Computed values

Compound; Space group; Theory; Remark; Relative energy taking the P3m1 atomic ordering with 17% unlike-species pairs as zero [meV atom⁻¹]
Zr3NbMg2C2; P-6m2; HSE03; doubtful: it includes the strain energy of another functional's geometry; -6.956